First-principles data

According to r²SCAN, Y3InGe2 (space group #62) has an atomic volume of 25 Å³ per atom. According to HSE06, Tl2US2Br4 (space group C2/m) has a calculated bandgap energy of 2.5 eV. At the r²SCAN level, La2MgAg2 (space group #127) shows an average partial charge on lanthanum by Bader partitioning of 1.31 e, an average partial charge on magnesium by Bader partitioning of 0.56 e and an average partial charge on silver by Bader partitioning of -1.59 e. At the r²SCAN level, YBi3O6 (space group #148) shows a Bader volume averaged over Y sites of 12.4 Å3, a Bader volume averaged over Bi sites of 20.9 Å3 and a Bader volume averaged over O sites of 16.3 Å3. At the r²SCAN level, CuGaZrS3 (space group Cmcm) shows a Bader volume averaged over Cu sites of 12.2 Å3, a Bader volume averaged over Ga sites of 20.6 Å3, a Bader volume averaged over Zr sites of 12.4 Å3 and a Bader volume averaged over S sites of 24.7 Å3. At the r²SCAN+rVV10 level, C8H2Ni2O6 (space group R3m) shows a VB1–VB2 splitting in the spin channel of the VBM of 0.00 eV. According to r²SCAN+rVV10 shifted to the HSE06 gap, PtF4 (space group #64) has a n (E ∥ a, λ = 589 nm) of 2.85, a refractive index at 589 nm for light polarized along b of 2.10 and a refractive index for 589 nm light polarised parallel to the c-axis of 2.63. According to r²SCAN+rVV10, KSn(C2O4)F (space group #14) has a conduction-band effective mass of 3.40 m₀.